Calculated properties

Ga1 N2 Y1 (space group P3m1, trigonal) by DFT-LDA (remark: without LO-TO splitting) -> top zone-centre optical mode 649 cm^-1